Task: estimate the r²SCAN result for P on C's site at the C core of the 90° Shockley partial in SiC (F-43m) (Burgers vector 1/6⟨112⟩, line along ⟨110⟩, glide plane (111), core structure: glide set, with the double-period reconstruction, one defect per 12.3 Å of line).
Answer: distance between P and its closest neighboring atom at the core, charge +1 1.82 Å, Löwdin charge on P at the dislocation core in charge state +1 0.28 e, distance from the dislocation core center to the most stable site, q = +1 0.6 Å and excess Voronoi volume of its most stable site in the clean dislocation core, for charge state +1 -4.4 %